First-principles data

Task: estimate the ωB97M(2)//PBE0-D3(BJ) result for the gas-phase reaction TiCl3(NEt2) → TiHCl3 + EtN=CHMe (remark: not checked against measurements).
Answer: ΔH_298K for the reaction 228.3 kJ mol⁻¹

Task: estimate the RPBE//rev-vdW-DF2 result for the reaction RuO(Me-amd)* → Ru(Me-amd)* + O* on Ru(10-15) (Me-amd: N,N'-dimethylacetamidinate) (remark: this method puts whole depositions too far uphill).
Answer: ΔE of reaction with adsorbates at infinite separation -0.66 eV